Simulation summary

At the MACE-MPA-0 (machine-learned potential) level, Pt_{Ni} in γ′-Ni₃Al (space group Pm3̄m) (on 1 of 24 sublattice sites) shows a substitution energy of -0.5 eV.

According to MS0, Pb_{Y} (6-fold site) in X2 phase Y₂SiO₅ (on 1 of 8 sublattice sites) (remark: doubtful: it includes the strain energy of another functional's geometry) has a substitution energy of 8.2 eV.

According to SevenNet-0 (machine-learned potential), Sc substituting for Ga (site 2 of 2) in β-Ga2Se3 (space group Cc) (1 in 20) has a substitution energy of -1.9 eV.

According to TM, Zn_{Ga} (site 2 of 3) in Y₂IrPd₃Ga₄ (space group P4̄m2) (on 1 of 12 sublattice sites) (remark: doubtful: it includes the strain energy of another functional's geometry) has a substitution energy of 0.5 eV.

According to r²SCAN, Co substituting for Ni in InNiSn (space group F-43m) (1 in 8) has a substitution energy of 0.8 eV.

According to GGA-PBEsol, Ni_{Cu} in CuSbF₆ (space group P3̄1c) (on 1 of 6 sublattice sites) has a substitution energy of 0.2 eV.

At the HSE06 level, C_{N} in La₂ZnN₂ (space group I4/mmm) (on 1 of 10 sublattice sites) (remark: doubtful: it includes the strain energy of another functional's geometry) shows a substitution energy of 2.1 eV.

At the HSE06 level, Ca_{Sn} in L12 Pd₃Sn (on 1 of 8 sublattice sites) (remark: doubtful: it includes the strain energy of another functional's geometry) shows a substitution energy of 0.0 eV.

According to HSE06, As_{Sn} in Cu₄ZnSn (space group F4̄3m) (on 1 of 4 sublattice sites) (remark: doubtful) has a substitution energy of 0.6 eV.

According to GGA-PBEsol, Ag_{Mn} in SrCaMnSe₃ (space group Cmcm) (on 1 of 6 sublattice sites) (remark: not the ground state) has a substitution energy of 0.3 eV.

According to r²SCAN, Si_{S} in Cu₃AsS₄ (space group P4̄3m) (on 1 of 16 sublattice sites) has a substitution energy of 1.8 eV.

According to r²SCAN, Ga_{Si} in TiSiO₄ (space group F4̄3m) (on 1 of 4 sublattice sites) has a substitution energy of 6.0 eV.